First-principles data

Formula  Symmetry  Case  Functional  Remark  Result
AlBN2  R3m  (11-20) surface, 5.7 Å film  SCAN+rVV10  -  electron affinity 2.43 eV
AlCNNb  P3m1  (112̄0)-oriented surface, thickness t = 8.1 Å  DFT-LDA  -  work function 3.85 eV
Cd₃Hg₂Se₄Te  P1  -  PBEsol+D3(BJ)  -  calculated gap between filled and empty levels 0.000 eV
Ga₃LaZn  P1̄  neutral zinc-site vacancy, 30-atom host supercell, chemical potentials taken from the elemental phases  HSE06 hybrid DFT  doubtful: it includes the strain energy of another functional's geometry  formation energy 0.47 eV